Computed values

rev-vdW-DF2 run on BI3 (space group #176), at p = 4 GPa finished: harmonic mean of the directional hole effective masses = 0.615 m_e
rev-vdW-DF2 run on As2SSe2 (space group #12) finished: harmonic mean of the directional hole effective masses = 0.405 m_e, Hill shear modulus = 23.41 GPa, Hill-averaged Young's modulus = 55.93 GPa, median of the optical transition energies = 2.423 eV, VRH Poisson's ratio = 0.195
PBEsol run on ordered ZnSiP1.5Sb0.5 (space group #5), same cell size and shape as Zn2Si2As3Sb finished: harmonic mean of the directional hole effective masses = 0.177 m_e, Hill shear modulus = 42.48 GPa, Hill-averaged Young's modulus = 99.04 GPa, VRH Poisson's ratio = 0.166, longitudinal acoustic velocity (polycrystalline average) = 5.377 km s⁻¹
LDA run on Zr2HfSSe5 (space group #156) finished: harmonic mean of the directional hole effective masses = 0.244 m_e
mTASK run on BaZnGe2O6 (space group R-3), on the lattice of SrZnGe2O6 finished: harmonic mean of the directional hole effective masses = 1.905 m_e
rVV10 run on C5H12Te4 (space group #82) (remark: doubtful) finished: harmonic mean of the directional hole effective masses = 2.184 m_e
PBEsol+D3(BJ) run on C3H5AuIN (space group P21/m) (remark: doubtful) finished: harmonic mean of the directional hole effective masses = 2.190 m_e
PBEsol run on MoNb2O8 (space group #35), at p = 2.5 GPa finished: harmonic mean of the directional hole effective masses = 2.271 m_e
TPSS run on ordered GaP0.875Sb0.125 (space group #121), biaxially strained by +1.6% in the (001) plane finished: harmonic mean of the directional hole effective masses = 0.192 m_e
r²SCAN run on SnSiGeO6 (space group #1), biaxially strained by +2.4% in the (010) plane (remark: doubtful) finished: harmonic mean of the directional hole effective masses = 4.721 m_e
rVV10 run on C10H10Br2N2Pd (space group #12), biaxially strained by -1% in the (100) plane (remark: doubtful) finished: harmonic mean of the directional hole effective masses = 3.455 m_e
r²SCAN run on C6H6S6 (space group #14), at p = 3 GPa (remark: doubtful) finished: harmonic mean of the directional hole effective masses = 3.555 m_e
LDA run on SnPb2S2Te (space group #156) (remark: doubtful: the gap is so narrow that the bands may be inverted) finished: harmonic mean of the directional hole effective masses = 0.093 m_e
r²SCAN+D3(BJ) run on C10H10Br2N2 (space group #2), at p = 1 GPa (remark: doubtful) finished: harmonic mean of the directional hole effective masses = 3.061 m_e
r²SCAN+D3(BJ) run on C5H9NO6S (space group P-1), +3% uniaxial strain along [001], other dimensions held (remark: doubtful) finished: harmonic mean of the directional hole effective masses = 4.662 m_e
r²SCAN run on orthorhombic ZnSiN2 (space group #33), shear strain of +3% between the [001] and [100] directions finished: harmonic mean of the directional hole effective masses = 1.216 m_e, energy relative to the unstrained structure = 2.967 meV atom⁻¹, tangential stress = 3.058 GPa